Mg at the Σ5 symmetric tilt grain boundary on the (210) plane with [001] tilt axis in fcc Cu, substituting for Cu 1.7 Å from the boundary plane, one solute atom per 0.86 nm² / r2SCAN (remark: this method missed its lab check) / segregation energy from a substitutional site in bulk Cu (negative if bound) -0.48 eV